amorphous oxide with a metal composition of In:Ga:Zn = 1:2:1, In atom (with a share of the trapped electrons; neighbours O at 2.11, 2.25, 2.40 and 2.42 Å; nearest metal Ga at 2.63 Å; 1.39 Å from the defect) at an O vacancy with one H 3.9 Å away (charge -1; as H on metal; the missing O was bonded to 1 In and 2 Ga; the metals nearest to the vacant site are In at 1.4 Å, Ga at 1.7 Å, Zn at 2.2 Å, Ga at 2.8 Å and Zn at 3.6 Å) / DFT-r2SCAN (remark: a learned potential made the glass; metals trap two of the electrons, and in HSE06 such forms are almost never as stable as charge +1) / number of s electrons gained within the atom's sphere on introducing the defect: 0.21
amorphous ternary oxide containing indium and zinc in a mole ratio of 1 to 5, Zn atom (with a share of the trapped electrons; neighbours O at 1.95, 1.96 and 2.01 Å; nearest metal In at 2.77 Å; 2.07 Å from the defect) at an O vacancy (charge 0; the missing O was bonded to 2 In and 2 Zn; nearest metals In at 1.7 Å, Zn at 1.9 Å, Zn at 2.1 Å, In at 2.9 Å and Zn at 3.2 Å) / DFT-r2SCAN (remark: a learned potential made the glass; it may ionize in a larger cell) / number of s electrons gained within the atom's sphere on introducing the defect: 0.05
amorphous oxide with a metal composition of In:Ga:Zn = 3:1:1, Zn atom (with a share of the trapped electrons; neighbours O at 1.98, 2.02 and 2.06 Å; nearest metal In at 2.55 Å; 1.66 Å from the defect) at an O vacancy holding one H (charge -1; as H on metal; the missing O was bonded to 2 In and 2 Zn; nearest metals Zn at 1.7 Å, In at 1.9 Å, Zn at 2.2 Å, In at 2.4 Å and Zn at 3.3 Å) / DFT-r2SCAN (remark: a learned potential made the glass; it may ionize in a larger cell; metals trap two of the electrons, and in HSE06 such forms are almost never as stable as charge +1) / number of s electrons gained within the atom's sphere on introducing the defect: 0.05
low-density amorphous InGaZnO₄ (5.24 g/cm³), Ga atom (with a share of the trapped electrons; neighbours O at 1.86, 1.93 and 1.93 Å; nearest metal Ga at 2.55 Å; 1.32 Å from the defect) at an O vacancy (charge 0; the missing O was bonded to 2 Ga and 1 Zn; nearest metals Ga at 1.3 Å, Ga at 1.5 Å, Zn at 3.1 Å, Ga at 3.9 Å and In at 3.9 Å) / DFT-r2SCAN (remark: a learned potential made the glass) / number of s electrons gained within the atom's sphere on introducing the defect: 0.07
amorphous ternary oxide containing gallium and zinc in a mole ratio of 1 to 5, Zn atom (with a share of the trapped electrons; neighbours O at 1.94, 1.98 and 2.46 Å; nearest metal Ga at 2.42 Å; 1.51 Å from the defect) at an O vacancy with one H 2.8 Å away (charge -1; as H on metal; the missing O was bonded to 1 Ga and 2 Zn; the metals nearest to the vacant site are Zn at 1.5 Å, Ga at 1.6 Å, Zn at 1.9 Å, Zn at 3.2 Å and Zn at 3.5 Å) / DFT-r2SCAN (remark: a learned potential made the glass; metals trap two of the electrons, and in HSE06 such forms are almost never as stable as charge +1) / number of s electrons gained within the atom's sphere on introducing the defect: 0.08
amorphous oxide with a metal composition of In:Ga:Zn = 1:1:2, Ga atom (with a share of the trapped electrons; neighbours O at 1.86, 1.89 and 1.94 Å; nearest metal Ga at 2.48 Å; 1.39 Å from the defect) at an O vacancy with one H 2.1 Å away (charge -1; as H on metal; the missing O was bonded to 2 Ga and 1 Zn; the metals nearest to the vacant site are Ga at 1.4 Å, Ga at 1.4 Å, Zn at 2.1 Å, In at 3.1 Å and Zn at 3.1 Å) / DFT-r2SCAN (remark: a learned potential made the glass; metals trap two of the electrons, and in HSE06 such forms are almost never as stable as charge +1) / number of s electrons gained within the atom's sphere on introducing the defect: 0.08
amorphous oxide with a metal composition of In:Ga:Zn = 2:1:3, Ga atom (with a share of the trapped electrons; neighbours O at 1.91, 1.92 and 1.99 Å; nearest metal Zn at 2.59 Å; 1.39 Å from the defect) at an O vacancy (charge 0; the missing O was bonded to 1 Ga and 2 Zn; nearest metals Ga at 1.4 Å, Zn at 1.5 Å, Zn at 2.1 Å, Zn at 3.1 Å and In at 3.5 Å) / DFT-r2SCAN (remark: a learned potential made the glass) / number of s electrons gained within the atom's sphere on introducing the defect: 0.10
amorphous oxide with a metal composition of In:Ga:Zn = 1:1:4, Ga atom (with a share of the trapped electrons; neighbours O at 1.86, 1.88 and 1.96 Å; nearest metal Zn at 2.46 Å; 1.83 Å from the defect) at an O vacancy holding one H (charge -1; as H on metal; the missing O was bonded to 1 Ga and 2 Zn; nearest metals Zn at 1.4 Å, Ga at 1.8 Å, Zn at 2.0 Å, Zn at 3.4 Å and In at 3.6 Å) / DFT-r2SCAN (remark: a learned potential made the glass; it may ionize in a larger cell; metals trap two of the electrons, and in HSE06 such forms are almost never as stable as charge +1) / number of s electrons gained within the atom's sphere on introducing the defect: 0.14